formula; system; method; remark; result
gas-phase dissociation HfCpH⁻ → HfH⁻ + Cp; -; ωB97M-V//ωB97X-D3(BJ); not checked against measurements; dissociation energy at 0 K 4.63 eV
isolated neutral Ga–Ru diatomic system; lowest electronic state found, classical scattering, repulsive part of the potential, vs. center-of-mass energy; scalar-relativistic ωB97M-V; not checked against measurements; "momentum-transfer cross section (at 100 eV) 4.23 Å²; momentum-transfer cross section (at 300 eV) 2.66 Å²; momentum-transfer cross section (at 1000 eV) 1.45 Å²; momentum-transfer cross section (at 3000 eV) 0.791 Å²"
theta-TaN; vacancy-mediated In diffusion on the Ta sublattice, path: the lowest for long-range travel within one plane; r²SCAN; "a rival form or path lies close; not checked against measurements"; "lowest principal value of the saddle's elastic dipole less the ground state's orientation average (positive if it expands the crystal) -3.9 eV; middle principal value of the saddle's elastic dipole less the ground state's orientation average (positive if it expands the crystal) 2.2 eV; highest principal value of the saddle's elastic dipole less the ground state's orientation average (positive if it expands the crystal) 12.9 eV"
gas-phase reaction Si(CF3)(NMe2)3 → Si(NMe2)3 + CF3; -; PBE0-D3(BJ); -; "Si-C distance to the leaving ligand in the reactant 1.959 Å; total Wiberg-Mayer bond order to the leaving ligand 0.70; relaxed force constant of the bond that breaks 231 N/m; Bader charge on the leaving ligand in the reactant -0.80 e; electronic dissociation energy to unrelaxed fragments 407 kJ/mol"